DFT results

[LDA on rescaled PBEsol geometries] MoSi2, (2 1 -1) surface plane, C11b structure, unreconstructed, vicinal to (110), third lowest-energy edge termination in PBEsol at midway chemical potentials, whose least coordinated atom is Mo with 5 neighbours, with 1 fewer Si atom per period than the crystal and its terraces would have (remark: not checked against measurements): γ_surf (chemical potentials midway between the pure elements' limits) = 3.33 J/m^2
[RPBE on r2SCAN+rVV10 geometries] short-circuited Al(111)/wurtzite AlN(0001)/Al(111) capacitor, single-domain film of 10 cation layers, abrupt interfaces, fcc-Al coherently strained to the film (remark: the same calculation in r2SCAN+rVV10 missed its lab check; an electrode reconstructed; includes any change in the interface's bonding): Φn(P away from electrode) − Φn(P toward electrode) = -0.07 eV
[PBEsol] (101) surface of α-cristobalite SiO2 with 4.9 Q³ silanols/nm², band of the O-H stretch of hydrogen-bonded OH bonded to Si (the lower in wavenumber of 2 such; one mode per cell) at the reacting site after the step O-H* + Mo(NtBu)2(NMe2)2 → O-Mo(NtBu)2(NMe2)* + HNMe2, 1.6 nm² surface cell (remark: not checked against measurements; the product may have lower forms; rough, from few k-points): absolute IR intensity A per cell (E ∥ surface, both directions summed) = 2300 km/mol
[PBEsol] orthorhombic Mo2IrB2 (space group Pnnm), r²SCAN meta-GGA geometry, axes labelled b, a, c from longest to shortest: ballistic conductance per unit area across the (001) plane = 0.461 ×10¹⁵ S/m², ballistic conductance per unit area across the (100) plane = 0.427 ×10¹⁵ S/m², ballistic conductance per unit area across the (010) plane = 0.591 ×10¹⁵ S/m², ballistic conductance per unit area across the (110) plane = 0.524 ×10¹⁵ S/m², ballistic conductance per unit area across the (101) plane = 0.453 ×10¹⁵ S/m², ballistic conductance per unit area across the (011) plane = 0.484 ×10¹⁵ S/m²
[r2SCAN+rVV10 with HSE06 band edges] zincblende CdTe, Fe substituting for Cd (Fe_Cd), chemical potentials referenced to the elemental phases (remark: not checked against measurements): formation energy for EF in the middle of the band gap = 1.31 eV, most stable charge state with the Fermi level at midgap = 0.00 e
[DD-RSH-CAM] monoclinic InAl7N8 (space group Cm), Ge substituting for Al (Ge_Al), ordered alloy, Wyckoff position 4b, coordinated by 4 N at an average distance of 1.89 Å (remark: this charge state isn't settled): nearest-neighbor Ge-N distance (charge state +1) = 1.84 angstrom, magnitude of the Ge displacement from its lattice site for defect charge +1 = 0.00 angstrom, nearest-neighbor Ge-N distance (charge state -1) = 1.94 angstrom, magnitude of the Ge displacement from its lattice site for defect charge -1 = 0.04 angstrom
[r2SCAN-D4/SMD//B3LYP-D4 with 12 explicit outer waters] aqueous half-reaction [Cu(NCS)(H2O)5]⁺ + e⁻ ⇌ [Cu(NCS)(H2O)3] + 2 H2O, ligand, in any protonation state: thiocyanate (remark: the method's mean absolute error on like measurements is 0.30 V): standard electrode potential vs SHE = 0.33 V
[r2SCAN+rVV10] AlEt3 adsorbed on bare Ni(111), molecular adsorption, coverage 1.20 nm⁻² (remark: at best metastable, as a reacted form is lower in r2SCAN+rVV10): shortest bond from adsorbate Al to surface Ni = 2.36 angstrom, shortest bond from adsorbate C to surface Ni = 2.09 angstrom, largest Δr(Al–C) upon adsorption = 0.293 angstrom, largest Δr(C–H) upon adsorption = 0.013 angstrom
[PBE0-D3(BJ)//ωB97X-D3(BJ)] gas-phase ligand exchange Ni(CH2CHCH2)Cp + AlI3 → NiCpI + Al(CH2CHCH2)I2 (remark: not checked against measurements): ΔHr(T = 298 K) = 26.2 kJ/mol
[PBEsol ΔSCF on r2SCAN+rVV10 geometries] amino-functionalized (001) facet of monoclinic-phase HfO2, carrying 3.8 NH2 bridges and 3.8 OH bridges per nm², surface O atom (bonded to 2 Hf; accepting an H bond from O; 0.4 Å below the surface's top heavy atom; one of 4 alike) (remark: its lab check passed, but had no case like this; the surface is metastable, as it has a lower form): O 1s binding energy (referenced to the vacuum level, calibrated to one measured line) = 534.24 eV, O 1s relative binding energy (substrate line set to zero) = -0.57 eV
[HSE06] wurtzite GaN, vacancy-Ge pair (Va_N–Ge_Ga), most stable geometry for each charge state (remark: the pair may not be bound; its two charges lie on unlike sites or axes; not checked against measurements): Fermi level above EV at which the stable charge state changes between +2 and +1, for a hydrostatic volume change of -1.5% = 2.166 eV, Fermi level above EV at which the stable charge state changes between +2 and +1, for a hydrostatic volume change of +1.5% = 2.239 eV, thermodynamic transition level ε(+2/+1) relative to the valence band maximum under -2% biaxial strain in the (001) plane = 1.835 eV, thermodynamic transition level ε(+2/+1) relative to the valence band maximum under +2% biaxial strain in the (001) plane = 2.398 eV, (+2/+1) charge transition level above the VBM at -1% strain under uniaxial stress along [100], most favorable defect orientation = 2.110 eV, (+2/+1) charge transition level above the VBM at +1% strain under uniaxial stress along [100], most favorable defect orientation = 2.232 eV
[r2SCAN on r2SCAN+rVV10 geometries] amorphous silicon oxycarbide with 9% C and no H (modelled as Si42C10O64), one CH4 molecule, at one cell's bottleneck, in a ring of 7 Si and 7 O atoms, centred 2.31 Å from the nearest atom of the undisturbed glass, closest contact H to O 2.12 Å (remark: not checked against measurements; the glass is a bond-switching model): overall permeation barrier along the optimal minimum-energy path (MEP) through the glass, referenced to the isolated gas species = 1.67 eV, diffusion energy barrier ΔE_diff (top of the easiest pathway through the glass, with the lowest-energy site as zero) = 1.78 eV
[rev-vdW-DF2] V_S–V_S (adjacent, opposite faces) in free-standing 1T-HfS2 monolayer (remark: depends on the cell's size; not checked against measurements): formation energy in the 0 charge state from α-S = 7.15 eV, formation energy of the neutral defect under Hf-rich conditions = 2.44 eV, formation energy of the neutral defect under S-rich conditions = 7.15 eV
[r2SCAN] amorphous mixed oxide of indium, gallium and zinc in the atomic proportions 4:2:3, In atom (bonded to 5 O; 3.80 Å from the defect) at an O vacancy (charge +2; the missing O was bonded to 1 In, 1 Ga and 2 Zn; nearest metals Zn at 2.1 Å, In at 2.5 Å, Ga at 2.6 Å, Zn at 2.7 Å and Zn at 3.5 Å) (remark: such values missed their lab check, which had only other elements; a learned potential made the glass; includes a lasting rearrangement of the glass): ¹¹⁵In quadrupolar coupling constant C_Q = -288 MHz, quadrupolar asymmetry parameter ηQ = 0.66
[transition-state theory on HSE06-D3(BJ)//r2SCAN+rVV10] native oxide of molybdenum, modeled as amorphous MoO3 with 4.1 OH per nm², reaction O-H* + Ru(acac)3 → O-Ru(acac)2* + Hacac (Ru(acac)3 = tris(acetylacetonato)ruthenium), 1.46 nm² supercell, gas pressure 10 Pa (remark: r2SCAN+rVV10 missed its lab check on sticking probabilities; an electron probably moves on adsorption; an upper limit; from a constrained structure, not a true saddle; one patch of a glass that a learned potential made; the adsorbed molecule is an ion; with estimated vibrations): Arrhenius activation energy of the reaction from the adsorbed state at 250 °C = 1.41 eV, log k (base 10, k in s⁻¹) for the surface reaction from the adsorbed state at 250 °C = -3.1
[r2SCAN] Ir/TaC/Ir via interface, fcc Ir(111) on both sides, with 4 atomic planes of rock-salt TaC(001), films in order from the bottom, supercell of 15/10/15 surface cells, strained ≤ 2.4% to match, close-packed rows of each film at 4° then 4° to those of the film below, no misorientation between the two leads (remark: this method missed its lab check; an idealized interface): work of adhesion per unit area between the lower iridium crystal and TaC = 2.89 J/m^2, work of adhesion between the TaC and the upper Ir = 2.65 J/m^2
[CCSD(T)//ωB97X-D3(BJ)] the gas-phase dissociative ionization e⁻ + MoF2(OH) → MoF(OH) + F⁺ + 2 e⁻ (remark: not checked against measurements): thermochemical threshold Eth(0 K) = 22.80 eV
[r2SCAN] cubic NbC (space group Fm-3m), vacancy-mediated Co diffusion, substitutional on the C site, paired with V_C (remark: not checked against measurements): impurity–vacancy binding energy (positive if attractive) = -0.01 eV
[one-shot HSE06 on r2SCAN+rVV10 orbitals and geometries] substrate-free TiO2 film (tetragonal rutile, P42/mnm) with (001) orientation and 5 layers of cations, adsorbate-free (remark: this method missed its lab check; the k-mesh can miss a band edge): E_vac − E_VBM(bulk) averaged over both surfaces = 6.34 eV
[optB88-vdW//rev-vdW-DF2] reaction of adsorbed MoI2 with adsorbed H to produce adsorbed MoI and HI on the Mo/N-terminated (001) surface of β-Mo2N (remark: this method puts whole depositions too far uphill; the program warned about an electronic state): ΔEr (each adsorbed species calculated separately) = 2.20 eV
[HSE06] HfSiO4 (space group I41/amd), vacancy of Si, in its lowest form at each charge (remark: not checked against measurements): relaxation volume ΔV_rel of the -1 charge state, Fermi energy at the valence band edge = 4.5 Å^3, relaxation volume for q = -1, EF at the CBM = 0.5 Å^3
[rev-vdW-DF2] MoF6 on the bare copper (111) surface, molecular adsorption, coverage 1.14 nm⁻²: shortest bond from adsorbate F to surface Cu = 2.15 angstrom
[PBE0-D3(BJ)//ωB97X-D3(BJ)] the gas-phase dissociation Ta(tBu)Cl4 → TaCl4 + tBu (remark: not checked against measurements): bond strength (BDE, 0 K) = 1.80 eV
[a mean-field microkinetic model on optB88-vdW//rev-vdW-DF2 (worse than guessing on published processes)] thermal ALD of Al3Ti on Al-terminated Al3Ti(110) from TiCpCl3, then AlI3, then H2, doses: 10 Pa for 2 s then 100 Pa for 10 s then 100 Pa for 10 s, with 5 s purges (remark: this model missed its lab check; the model has no sink for the precursor's carbon, so any that stays limits growth; etching, with solid C favoured; that may be false, as this functional puts deposition too far uphill; the amount may depend on the film's assumed reach): net growth per cycle (GPC) of Al at 400 °C = -11 atoms/nm², net growth per cycle (GPC) of Ti at 400 °C = -3.8 atoms/nm²